bare Ru(0001), surface Ru atom (bonded to H and 9 Ru, and to Si of the adsorbate; 0.1 Å above the adsorbate-free surface's top heavy atom; one of 2 alike) beside reacted SiH2I2 (split into Si (on Ru), 2 × H (on Ru) and 2 × I (on Ru)), coverage 0.99 per nm² by PBEsol ΔSCF on r²SCAN+rVV10 geometries (remark: its lab check passed, but had no case like this; other products may be lower) → EB(Ru 3d5/2) (EF = 0, calibrated to one experimental line) 279.68 eV, Ru 3d5/2 CLS relative to the substrate component -0.32 eV
clean RuAl(110), surface Ru atom (bonded to 6 Al and 4 Ru, and to 2 C of the adsorbate; 0.2 Å above the adsorbate-free surface's top heavy atom) beside intact adsorbed Mo(CO)6, coverage 1.00 per nm² by r²SCAN ΔSCF on r²SCAN+rVV10 geometries (remark: its lab check passed, but had no case like this; its calibration, in a metal, may not carry over; at best metastable, as a reacted form is lower) → EB(Ru 3d5/2) (EF = 0, calibrated to one experimental line) 279.17 eV
bare β-Si3N4(0001), Ru atom (bonded to H and 9 C, and to Si of the surface) of intact adsorbed RuCp2, coverage 0.67 per nm² by PBEsol ΔSCF on r²SCAN+rVV10 geometries (remark: its lab check passed, but had no case like this; the surface is metastable, as it has a lower form; partly dissociated, with a bond stretched by over 18%; its calibration, in a metal, may not carry over; less sure, as electrons probably drifted into a level that the hole pulls down; less sure for a transition metal in a compound) → Ru 3d5/2 XPS binding energy referred to the vacuum level of the surface before adsorption and calibrated to a single measured peak 287.27 eV
(101) surface of α-cristobalite SiO2 with a single-silanol density of 4.9 nm⁻², Ru atom (in a molecule with no bond to the surface; bonded to 10 C) of intact adsorbed (benzene)(1,3-cyclohexadiene)ruthenium, coverage 0.61 per nm² by PBEsol ΔSCF on r²SCAN+rVV10 geometries (remark: its lab check passed, but had no case like this; its calibration, in a metal, may not carry over; less sure for a transition metal in a compound) → Ru 3d5/2 XPS binding energy referred to the vacuum level of the surface before adsorption and calibrated to a single measured peak 285.48 eV